Calculated properties

Calculations on rhombohedral K₃InF₄ (R3m) with r²SCAN yield a directionally averaged hole effective mass (harmonic mean) of 1.056 m_0, an elastic stiffness constant C11 of 39.87 GPa, an elastic stiffness constant C12 of 28.77 GPa, an elastic stiffness constant C13 of 19.72 GPa, an elastic stiffness constant C33 of 45.42 GPa and an elastic stiffness constant C44 of 7.49 GPa.

With GGA-PBEsol, we obtain for AgAu3Hg4S4 (P-1) a directionally averaged hole effective mass (harmonic mean) of 0.233 m_0, a Hill shear modulus of 5.32 GPa, a Hill Young's modulus EH of 15.15 GPa, a maximum zone-centre phonon frequency ω_max of the modelled cell of 344.6 cm^-1, a Poisson's ratio (Voigt–Reuss–Hill average) of 0.424 and an aggregate compressional wave velocity VP of 2.056 km s⁻¹.